Relaxed structures from a DFT study of the gas-phase oxidative addition RhH(CO)3 + Si2H6 → RhH(SiH3)2(CO)3

They can include metastable forms and fragments. Learned potentials proposed many of the starting structures.

A free molecule (3 C, 7 H, 3 O, 1 Rh and 2 Si atoms, singlet), relaxed in ωB97X-D3(BJ):
16
pbc="F F F"
Rh 0.781 -0.104 -0.078
C 2.33 1.135 0.125
O 3.202 1.848 0.243
C 0.462 0.242 -1.931
O 0.261 0.436 -3.031
C 0.705 -0.664 1.749
O 0.644 -1.006 2.829
H 1.678 -1.414 -0.46
Si -0.919 1.551 0.444
H -1.725 1.154 1.632
H -1.879 1.724 -0.682
H -0.361 2.902 0.74
Si -0.992 -1.682 -0.348
H -2.325 -1.065 -0.106
H -0.853 -2.817 0.601
H -1.009 -2.241 -1.725

A free molecule (3 C, 7 H, 3 O, 1 Rh and 2 Si atoms, singlet), relaxed in ωB97X-D3(BJ):
16
pbc="F F F"
Rh 0.752 -0.05 -0.012
C 2.097 1.406 0.113
O 2.817 2.281 0.138
C 1.845 -1.584 -0.65
O 2.412 -2.468 -1.074
C 0.503 -0.503 1.888
O 0.27 -0.747 2.97
H 0.51 0.371 -1.519
Si -0.97 1.594 0.099
H -1.587 1.645 1.454
H -2.079 1.381 -0.868
H -0.421 2.952 -0.173
Si -1.204 -1.328 -0.518
H -2.338 -1.013 0.396
H -0.918 -2.782 -0.334
H -1.688 -1.155 -1.909
